When YCoGe2 (yttrium cobalt germanide) (Cmcm) is calculated with r²SCAN (remark: not checked against measurements), the Ge s contribution to the projected density of states at the Fermi level is 3 %, the PDOS_Ge-p(E_F)/ΣPDOS(E_F) is 23 % and the Ge-d fraction of the projected DOS at the Fermi energy is 1 %.

We ran rev-vdW-DF2 on *N2O → *NO + *N on CO*-precovered Mo(110), 10.7 CO* nm⁻² (1.12 nm² surface supercell) (remark: this method missed its lab check on clean surfaces' barriers; the barrier may be too high, as the path starts above the reactants' lowest state) and found that its reverse activation energy relative to the separately adsorbed products is 2.02 eV.

We ran HSE on a pair made of a N interstitial defect and Bi at a substitutional site in silicon (charge +1, spin 1/2, about Cs symmetry, nucleus: N with 3 Si at 1.73 to 1.76 Å, part of the defect, 1.73 Å from the atom with the most spin) (remark: sensitive to the k-mesh) and found that its ¹⁴N NQCC is -2.43 MHz, its EFG asymmetry parameter η is 0.54, its site spin magnetisation (Voronoi-cell integration) is 0.031 electrons, its PAW-sphere s spin population of the atom is 0.003 electrons and its spin-up minus spin-down p occupation in the atom's PAW sphere is 0.014 electrons.

When halite-structure MgO with 2 Sc on the Mg sublattice and 2 N on the O sublattice, 16 formula units per cell (lowest arrangement found, stress-free, space group Fmmm, pseudocubic axes a ≤ b ≤ c) is calculated with PBEsol on r2SCAN+rVV10 geometries (remark: this method missed its lab check), the electronic contribution to the permittivity along a is 3.57, the b-axis optical permittivity is 3.76 and the high-frequency relative permittivity parallel to the c axis is 3.76.

We ran r2SCAN on HSE06 geometries on a pair made of a C vacancy and a P substitutional on Si in 3C-silicon carbide (3C polytype, charge +2, spin 1/2, about C3v symmetry, nucleus: Si with 4 C at 1.88 to 1.91 Å, 6.27 Å from the atom with the most spin, mean of 3 alike) and found that its site spin magnetisation (Voronoi-cell integration) is 0.005 electrons.

When Cd on Zr's site in PbZrO3 (Pbam) is calculated with HSE, the nearest-neighbour Cd–O distance, charge state 0 is 2.21 angstrom, the cadmium displacement from the lattice site in the 0 charge state is 0.18 angstrom, the nearest-neighbour Cd–O distance, charge state -2 is 2.19 angstrom and the cadmium displacement from the lattice site in the -2 charge state is 0.13 angstrom.

When a pair made of a Fe substitutional on Ga and an Al substitutional on Ga in β-gallium(III) oxide (C2/m) (charge 0, spin 5/2, on the Ga site with 6 O at a mean 2.00 Å and the Ga site with 6 O at a mean 2.00 Å, about C1 symmetry, nucleus: O with 2 Ga at 1.83 to 1.95 Å and 1 Fe at 1.96 Å, 1.96 Å from the atom with the most spin) is calculated with r2SCAN on HSE06 geometries (remark: in a test radical the isotropic part was over 25% off the all-electron value), the a_iso(¹⁷O) is -15.6 MHz and the A_dip(¹⁷O) (A∥ = A_iso + 2A_dip) is -2.53 MHz.

When Zn on Ga's site next to a vacancy of Ga in wurtzite GaN (P63mc) (net spin 3 μB at charge -1 and 2 μB at charge -2) is calculated with HISS + one-dimensional multiphonon theory with HSE06 coupling (remark: the spin is unsure; the pair isn't bound at some charges; from an extrapolated curve; other routes probably dominate; such values missed their lab check badly, and real capture can be far faster), the electron capture cross section by direct multiphonon emission at 300 K for the defect in charge state -1 is 5.4e-24 cm² and the hole capture cross-section σ_p at 300 K via direct multiphonon emission, defect charge q = -2 before capture is 1.2e-20 cm².